* 4H-silicon carbide (P63mc, no. 186), La(C), 4H polytype, hexagonal (h) C site, charge +3, La relaxed off the site, no free-carrier scattering, averaged over directions: PBEsol (partly with r2SCAN force constants) + T-matrix and Boltzmann transport (remark: the same calculation in r2SCAN missed its lab check on dopants that give free carriers; the defect's scattering is probably a little low; rough, as it's largely extrapolated to long waves; from a small supercell, whose images affect the defect strongly) phonon thermal conductivity at 300 K and a defect density of 1 × 10²¹ cm⁻³ 27.2 W/m-K
* beta-gallium oxide (C2/m, no. 12), Zn(i), charge +2, no free-carrier scattering, 1e20 defects/cm³, averaged over directions: PBEsol (partly with r2SCAN force constants) + T-matrix and Boltzmann transport (remark: the same calculation in r2SCAN missed its lab check on dopants that give free carriers; the defect's scattering is probably a little low) lattice thermal conductivity κL at 300 K for a boundary mean free path of 20 nm 4.53 W/m-K, lattice thermal conductivity κL at 300 K for a boundary mean free path of 100 nm 6.71 W/m-K, lattice thermal conductivity κL at 300 K for a boundary mean free path of 1000 nm 9.94 W/m-K